Simulation summary

Within r2SCAN, La$_2$Cu$_4$GaSn$_3$ [P$\bar{4}$m2] is found to have an average Bader volume per La atom of 23.0 Å³, an average Bader volume per Cu atom of 16.9 Å³, an average Bader volume per Ga atom of 19.3 Å³ and an average Bader volume per Sn atom of 24.5 Å³. Within r2SCAN, Hf$_2$Mo$_3$Al$_4$ [Fmmm] is found to have a calculated energy gap including spin-orbit interaction of 0.00 eV.